{"formula": "ordered Ga0.125Al0.875N", "sg": "Cm", "case": "Cl_{i} defect, atomically ordered alloy", "xc": "r2SCAN with HSE06 band edges", "remark": "a lower state may be missing; a further charge may be stable", "q_max (stable charge states) [e]": 1, "minimum stable charge q_min [e]": -1}
{"formula": "B-O5Ta2", "sg": "C2/c", "case": "Pt_{i} defect", "xc": "HSE06", "remark": "a lower state may be missing; a further charge may be stable; a charge may not be stable; the carriers may be the host's own; this method missed its lab check", "q_max (stable charge states) [e]": 6}
{"formula": "zinc-blende SeZn", "case": "Ag_{Zn} defect", "xc": "r2SCAN with HSE06 band edges", "remark": "a further charge may be stable; this method missed its lab check", "q_max (stable charge states) [e]": 0.00, "minimum stable charge q_min [e]": -1}
{"formula": "cubic Dy2O3", "case": "Al_{Dy} defect, 8a site, CN = 6 (O), d_avg = 2.28 Å", "xc": "HSE06", "remark": "a charge may not be stable; a further charge may be stable", "q_max (stable charge states) [e]": 4}
{"formula": "tetragonal BaO3Ti", "case": "Ge_{Ba} defect", "xc": "DD-RSH-CAM", "remark": "the perfect host is probably unstable at 0 K; a further charge may be stable", "q_max (stable charge states) [e]": 2, "minimum stable charge q_min [e]": 0.00}
{"formula": "3C-CSi", "case": "Cr_{C} defect", "xc": "DD-RSH-CAM", "remark": "a further charge may be stable; this method missed its lab check", "q_max (stable charge states) [e]": 3, "minimum stable charge q_min [e]": 0.00}
{"formula": "zinc-blende AlSb", "case": "Te_{Sb} defect", "xc": "DD-RSH-CAM", "remark": "a charge may not be stable; a further charge may be stable; this method missed its lab check", "q_max (stable charge states) [e]": 1, "minimum stable charge q_min [e]": -1}
{"formula": "wurtzite InN", "case": "Ti_{i} defect", "xc": "DD-RSH-CAM", "remark": "a lower state may be missing; a further charge may be stable; this method missed its lab check", "q_max (stable charge states) [e]": 4, "minimum stable charge q_min [e]": 0.00}
{"formula": "diamond cubic Si", "case": "Cr_{i} defect", "xc": "DD-RSH-CAM", "remark": "a lower state may be missing; this method missed its lab check", "q_max (stable charge states) [e]": 1, "minimum stable charge q_min [e]": 0.00}
{"formula": "2H-Se2W", "sg": "P6_3/mmc", "case": "Cr_{W} defect", "xc": "r2SCAN+rVV10 with HSE06 band edges", "remark": "a lower state may be missing; this method missed its lab check", "q_max (stable charge states) [e]": 0.00}
{"formula": "ceria (CeO2)", "case": "La_{Ce} defect", "xc": "HSE06", "remark": "not checked against measurements", "q_max (stable charge states) [e]": 3, "minimum stable charge q_min [e]": -1}
{"formula": "F adsorbed on free-standing single-layer 2H-MoSe2", "xc": "HSE06", "upper end of the range of stable charges [e]": 1, "most negative thermodynamically stable charge [e]": -1}